Computed values

| Formula | Space group | System | Method | Result |
|---|---|---|---|---|
| h-BN | P63/mmc | uniaxially strained by -0.5% along [11-20] | r2SCAN+rVV10 | strain energy per atom 0.654 meV/atom; σ_uniaxial (tensile > 0) -4.490 GPa |
| Ca4GeAs | P4/mmm | - | DFT-PBEsol | electrical resistivity at 300 K 33 μΩ·cm |
| Cu2HgSnTe4 | I-42m | +0.75% shear strain between [110] and [001] | rMS-RPBEl | calculated VBM–CBM gap 0.0 eV |
| ordered Na1.75Li0.25Te | P-43m | - | EV93 | calculated VBM–CBM gap 2.9 eV |
| ordered Mg0.75Hg0.25O | Pmmm | - | DFT (r2SCAN) | V/N 11 Å^3/atom |
| Ruddlesden-Popper Ba2SnO4 | - | under biaxial strain of +1.6% in the (001) plane | optB88-vdW | strain energy per atom 4.637 meV/atom; average in-plane stress (tensile positive) 2.606 GPa |
| W3Te4 | P63/m | - | vdW-DF3-opt2 | calculated VBM–CBM gap 0.0 eV |
| CuAg | I41/amd | - | MACE-MPA-0 (machine-learned potential) | V/N 15 Å^3/atom |
| Lu2SbO2 | I4/mmm | fixed La2SbO2 cell | OFR2 | average DOS within approximately ±0.2 eV of the Fermi level 0.149 states/eV per atom |
| ordered In0.5Ga0.5S | P21/m | - | hybrid DFT (HSE06) | smallest first-neighbour distance of gallium 2.190 Å; longest Ga bond length in the first coordination shell 2.368 Å |
| V2Nb3N5 | P-6m2 | - | LDA (VWN) | average DOS within approximately ±0.2 eV of the Fermi level 0.173 states/eV per atom |
| Mg2SiGeO6 | C2/m | - | MACE-MPA-0+D3(BJ) (machine-learned potential) | formation enthalpy -2.5 eV atom⁻¹ |